Al5MnPt6 (space group C2/m) / DFT (r2SCAN) / bulk modulus: 196 GPa
Al2CuHf2Ni3 (space group P3m1) / DFT (r2SCAN) / bulk modulus: 163 GPa
ScRu6Ga5 (space group Immm) / DFT (r2SCAN) / bulk modulus: 206 GPa
BaRh2Ge2 (space group I4/mmm) / DFT (r2SCAN) / bulk modulus: 71 GPa
CoErIn5 (space group P4/mmm) / DFT (r2SCAN) / bulk modulus: 79 GPa
Nb4Ni4Si7 (space group I4/mmm) / DFT (r2SCAN) / bulk modulus: 211 GPa
Zr6CoCu (space group I4/mmm) / DFT (r2SCAN) / bulk modulus: 106 GPa
Cs2I6Po (space group Fm-3m) / r2SCAN+rVV10 / bulk modulus: 14 GPa
orthorhombic perovskite potassium calcium fluoride / DFT (r2SCAN) / bulk modulus: 53 GPa
CoSbSe (space group Pmn2_1) / DFT (r2SCAN) / bulk modulus: 110 GPa
In2SeTe (space group P4mm) / r2SCAN+rVV10 / bulk modulus: 42 GPa
La5Pt2Sn (space group I4/mcm) / DFT (r2SCAN) / bulk modulus: 54 GPa